transition-state theory with Eckart tunneling on ωB97M-V//ωB97X-D3(BJ) predicts that the gas-phase ligand exchange Co(acac)2 + SiH(CH3)3 → CoH(acac) + Si(CH3)3(OC(CH3)(CHC(CH3)(O))) (acac: acetylacetonate) (remark: not checked against measurements) has a log10 of the fraction of collisions leading to reaction at 100 °C (high-pressure limit) of -18.1, a log10 of the fraction of collisions leading to reaction at 200 °C (high-pressure limit) of -15.6, a log10 of the fraction of collisions leading to reaction at 300 °C (high-pressure limit) of -13.9 and a log10 of the fraction of collisions leading to reaction at 400 °C (high-pressure limit) of -12.7.
transition-state theory with Eckart tunneling on ωB97M-V//ωB97X-D3(BJ) predicts that the gas-phase protolysis WO(NH2)2Cl2 + NH3 → WO(NH2)3Cl + HCl (remark: this method missed its lab check on rates) has a log10 of the fraction of collisions leading to reaction at 100 °C (high-pressure limit) of -9.5, a log10 of the fraction of collisions leading to reaction at 200 °C (high-pressure limit) of -8.5, a log10 of the fraction of collisions leading to reaction at 300 °C (high-pressure limit) of -7.8 and a log10 of the fraction of collisions leading to reaction at 400 °C (high-pressure limit) of -7.2.
transition-state theory with Eckart tunneling on ωB97M-V//ωB97X-D3(BJ) predicts that the reaction of SiH<sub>2</sub>I<sub>2</sub> with Si<sub>2</sub>Cl<sub>6</sub> to form SiH<sub>2</sub>ISiCl<sub>3</sub> and SiCl<sub>3</sub>I in the gas phase (remark: not checked against measurements; a lower saddle may exist) has a log10 of the fraction of collisions leading to reaction at 100 °C (high-pressure limit) of -45.9, a log10 of the fraction of collisions leading to reaction at 200 °C (high-pressure limit) of -37.5, a log10 of the fraction of collisions leading to reaction at 300 °C (high-pressure limit) of -31.9 and a log10 of the fraction of collisions leading to reaction at 400 °C (high-pressure limit) of -28.1.
transition-state theory with Eckart tunneling on ωB97M-V//ωB97X-D3(BJ) predicts that the oxidative addition reaction Co(CH<sub>2</sub>CHCH<sub>2</sub>)(CO)<sub>2</sub> + CH<sub>4</sub> → CoH(CH<sub>2</sub>CHCH<sub>2</sub>)(CH<sub>3</sub>)(CO)<sub>2</sub> in the gas phase (remark: this method missed its lab check on rates; may be far slower at low pressure) has a log10 of the fraction of collisions leading to reaction at 100 °C (high-pressure limit) of -21.6, a log10 of the fraction of collisions leading to reaction at 200 °C (high-pressure limit) of -17.9, a log10 of the fraction of collisions leading to reaction at 300 °C (high-pressure limit) of -15.5 and a log10 of the fraction of collisions leading to reaction at 400 °C (high-pressure limit) of -13.8.
transition-state theory with Eckart tunneling on ωB97M-V//ωB97X-D3(BJ) predicts that the reaction of WO<sub>2</sub>Cl<sub>2</sub> with HBr to form WO<sub>2</sub>BrCl and HCl in the gas phase (remark: this method missed its lab check on rates) has a log10 of the fraction of collisions leading to reaction at 100 °C (high-pressure limit) of -12.2, a log10 of the fraction of collisions leading to reaction at 200 °C (high-pressure limit) of -10.5, a log10 of the fraction of collisions leading to reaction at 300 °C (high-pressure limit) of -9.4 and a log10 of the fraction of collisions leading to reaction at 400 °C (high-pressure limit) of -8.5.
transition-state theory with Eckart tunneling on ωB97M-V//ωB97X-D3(BJ) predicts that Ir(Me-amd)(CO)<sub>2</sub>(g) + CH<sub>3</sub>(g) → Ir(CH<sub>3</sub>NC(CH<sub>3</sub>)NCH<sub>2</sub>)(CO)<sub>2</sub>(g) + CH<sub>4</sub>(g) (Me-amd: N,N'-dimethylacetamidinate) (remark: not checked against measurements) has a log10 of the fraction of collisions leading to reaction at 100 °C (high-pressure limit) of -8.0, a log10 of the fraction of collisions leading to reaction at 200 °C (high-pressure limit) of -7.3, a log10 of the fraction of collisions leading to reaction at 300 °C (high-pressure limit) of -6.8 and a log10 of the fraction of collisions leading to reaction at 400 °C (high-pressure limit) of -6.3.
transition-state theory with Eckart tunneling on ωB97M-V//ωB97X-D3(BJ) gives the gas-phase oxidative addition RuH2(PF3)3 + SiH2Cl2 → RuH2(SiH2Cl)Cl(PF3)3 (remark: this method missed its lab check on rates; overstated, as the saddle lies below the reactants; may be far slower at low pressure) a log10 of the fraction of collisions leading to reaction at 100 °C (high-pressure limit) of -3.3, a log10 of the fraction of collisions leading to reaction at 200 °C (high-pressure limit) of -4.1, a log10 of the fraction of collisions leading to reaction at 300 °C (high-pressure limit) of -4.6 and a log10 of the fraction of collisions leading to reaction at 400 °C (high-pressure limit) of -5.0.
transition-state theory with Eckart tunneling on ωB97M-V//ωB97X-D3(BJ) (ωB97X-V for some structures) gives the gas-phase ligand exchange W(CH3)6 + AlH3 → WH(CH3)5 + AlH2(CH3) (remark: not checked against measurements; overstated, as the saddle lies below the reactants) a log10 of the fraction of collisions leading to reaction at 100 °C (high-pressure limit) of -1.9, a log10 of the fraction of collisions leading to reaction at 200 °C (high-pressure limit) of -2.4, a log10 of the fraction of collisions leading to reaction at 300 °C (high-pressure limit) of -2.7 and a log10 of the fraction of collisions leading to reaction at 400 °C (high-pressure limit) of -2.9.
transition-state theory with Eckart tunneling on ωB97M-V//ωB97X-D3(BJ) gives the homogeneous gas-phase protolytic reaction between Pt(CH₃)Cl(CO)₂ and HCl producing PtCl₂(CO)₂ and CH₄ (remark: this method missed its lab check on rates) a log10 of the fraction of collisions leading to reaction at 100 °C (high-pressure limit) of -22.1, a log10 of the fraction of collisions leading to reaction at 200 °C (high-pressure limit) of -18.3, a log10 of the fraction of collisions leading to reaction at 300 °C (high-pressure limit) of -15.8 and a log10 of the fraction of collisions leading to reaction at 400 °C (high-pressure limit) of -14.0.
transition-state theory with Eckart tunneling on ωB97M-V//ωB97X-D3(BJ) gives Br + SiH<sub>2</sub>Cl<sub>2</sub> → HBr + SiHCl<sub>2</sub> (abstraction, gas phase) a log10 of the fraction of collisions leading to reaction at 100 °C (high-pressure limit) of -4.8, a log10 of the fraction of collisions leading to reaction at 200 °C (high-pressure limit) of -4.0, a log10 of the fraction of collisions leading to reaction at 300 °C (high-pressure limit) of -3.4 and a log10 of the fraction of collisions leading to reaction at 400 °C (high-pressure limit) of -3.0.
transition-state theory with Eckart tunneling on ωB97M-V//ωB97X-D3(BJ) predicts that the gas-phase protolysis CrO2Cl2 + H2O2 → CrO2(OOH)Cl + HCl (remark: this method missed its lab check on rates) has a log10 of the fraction of collisions leading to reaction at 100 °C (high-pressure limit) of -16.0, a log10 of the fraction of collisions leading to reaction at 200 °C (high-pressure limit) of -13.8, a log10 of the fraction of collisions leading to reaction at 300 °C (high-pressure limit) of -12.4 and a log10 of the fraction of collisions leading to reaction at 400 °C (high-pressure limit) of -11.3.
transition-state theory with Eckart tunneling on ωB97M-V//ωB97X-D3(BJ) gives the gas-phase abstraction Ga(CH3)3 + F → Ga(CH2)(CH3)2 + HF (remark: in ωB97M-V at 300 °C it's limited by collisions, so only an upper bound; overstated, as the saddle lies below the reactants; the pair may be trapped as a complex) a log10 of the fraction of collisions leading to reaction at 100 °C (high-pressure limit) of 0.0, a log10 of the fraction of collisions leading to reaction at 200 °C (high-pressure limit) of 0.0, a log10 of the fraction of collisions leading to reaction at 300 °C (high-pressure limit) of 0.0 and a log10 of the fraction of collisions leading to reaction at 400 °C (high-pressure limit) of 0.0.
transition-state theory with Eckart tunneling on ωB97M-V//ωB97X-D3(BJ) predicts that the vapor-phase conversion of RuF₅ to Ru(CH₃N(CH₃)NH)F₄ by protonolysis with (CH₃)₂NNH₂ (byproduct HF) (remark: this method missed its lab check on rates; in ωB97M-V at 300 °C it's limited by collisions, so only an upper bound; needs a change of spin, so may be far slower; overstated, as the saddle lies below the reactants) has a log10 collisional reaction probability at 100 °C, quartet path, high-P limit of 0.0, a log10 collisional reaction probability at 200 °C, quartet path, high-P limit of 0.0, a log10 collisional reaction probability at 300 °C, quartet path, high-P limit of 0.0 and a log10 collisional reaction probability at 400 °C, quartet path, high-P limit of 0.0.
transition-state theory with Eckart tunneling on ωB97M-V//ωB97X-D3(BJ) gives the reaction of TaF<sub>3</sub>I<sub>2</sub> with HI to form TaF<sub>2</sub>I<sub>3</sub> and HF in the gas phase (remark: this method missed its lab check on rates) a log10 of the fraction of collisions leading to reaction at 100 °C (high-pressure limit) of -10.9, a log10 of the fraction of collisions leading to reaction at 200 °C (high-pressure limit) of -9.6, a log10 of the fraction of collisions leading to reaction at 300 °C (high-pressure limit) of -8.7 and a log10 of the fraction of collisions leading to reaction at 400 °C (high-pressure limit) of -8.0.
transition-state theory with Eckart tunneling on ωB97M-V//ωB97X-D3(BJ) predicts that the gas-phase ligand-exchange reaction Sn(CH<sub>3</sub>)<sub>4</sub> + GeH<sub>4</sub> → SnH(CH<sub>3</sub>)<sub>3</sub> + GeH<sub>3</sub>CH<sub>3</sub> (remark: not checked against measurements) has a log10 of the fraction of collisions leading to reaction at 100 °C (high-pressure limit) of -43.4, a log10 of the fraction of collisions leading to reaction at 200 °C (high-pressure limit) of -34.9, a log10 of the fraction of collisions leading to reaction at 300 °C (high-pressure limit) of -29.4 and a log10 of the fraction of collisions leading to reaction at 400 °C (high-pressure limit) of -25.5.
transition-state theory with Eckart tunneling on ωB97M-V//ωB97X-D3(BJ) predicts that the gas-phase insertion MoHCp(CO)3 + SiCl2 → Mo(SiHCl2)Cp(CO)3 (remark: this method missed its lab check on rates; may be far slower at low pressure) has a log10 of the fraction of collisions leading to reaction at 100 °C (high-pressure limit) of -13.0, a log10 of the fraction of collisions leading to reaction at 200 °C (high-pressure limit) of -11.6, a log10 of the fraction of collisions leading to reaction at 300 °C (high-pressure limit) of -10.7 and a log10 of the fraction of collisions leading to reaction at 400 °C (high-pressure limit) of -10.0.